DFT results

With DFT (r2SCAN), we obtain for A15 Nb3Os (Pm-3n) a net magnetization of 0.00 Bohr magnetons per atom.

Calculations on Ca2Sc4SiS5 (P2/m) with DFT (r2SCAN) yield a net magnetization of 0.00 Bohr magnetons per atom.

Calculations on Bi3Rb2Tl (P-3m1) with r2SCAN+rVV10 yield a net magnetization of 0.00 Bohr magnetons per atom.

With DFT (r2SCAN), we obtain for Os4ReZr5 (R-3m) a net magnetization of 0.00 Bohr magnetons per atom.

With DFT (PBEsol), we obtain for FeInSc6Te (P-6) a net magnetization of 0.00 Bohr magnetons per atom.

Calculations on CdSn3GeTe2Se3 (P3m1) with r2SCANh yield a net magnetization of 0.00 Bohr magnetons per atom.

With DFT (r2SCAN), we obtain for AsNaS4Sr2Y2 (C2/m) a net magnetization of 0.00 Bohr magnetons per atom.

Calculations on Fr2Mg2O12S3 (P213) with hybrid DFT (HSE06) yield a net magnetization of 0.00 Bohr magnetons per atom.

With DFT (r2SCAN), we obtain for Mg2N6Ti3W (R3m) a net magnetization of 0.00 Bohr magnetons per atom.

With DFT (r2SCAN), we obtain for B2 YRh (Pm-3m) a net magnetization of 0.00 Bohr magnetons per atom.

Calculations on Cl2Se2Zn3 (P-4m2) with hybrid DFT (HSE06) yield a net magnetization of 0.00 Bohr magnetons per atom.

With DFT (PBEsol), we obtain for Al2CuNi (P4/mmm) a net magnetization of 0.00 Bohr magnetons per atom.